Simulation summary

[r²SCAN+D3(BJ)] LaSc2F3At6 (space group Cm): mean distance from the Sc site to its 3 nearest neighbours = 2.286 Å